Within LDA, In₂Al₂NAs₃ (space group No. 8) is found to have a volume of 21 Å³ per atom.